First-principles data

| formula | system | theory | remark | log10 of the reaction rate per free site in s⁻¹ from the gas at 1 Torr and 400 °C | log10 of the reaction rate per free site in s⁻¹ from the gas at 1 Torr and 600 °C | log10 of the reaction rate per free site in s⁻¹ from the gas at 1 Torr and 800 °C | log10 of the reaction rate per free site in s⁻¹ from the gas at 1 Torr and 1000 °C | base-10 logarithm of the rate constant (s⁻¹) at 400 °C, with the adsorbed state as the initial state | base-10 logarithm of the rate constant (s⁻¹) at 600 °C, with the adsorbed state as the initial state |
|---|---|---|---|---|---|---|---|---|---|
| Si(110) with H termination away from the reaction site | reaction SiHCl3(g) → SiHCl2* + Cl* (dissociative adsorption) at two top atoms that surface each other across a trough (bare Si and bare Si), surface supercell of 1.25 nm² | transition-state theory on rev-vdW-DF2//r²SCAN+rVV10 | r2SCAN+rVV10 missed its lab check on barriers | 2.0 | 1.9 | 1.9 | 1.9 | 11.0 | 11.2 |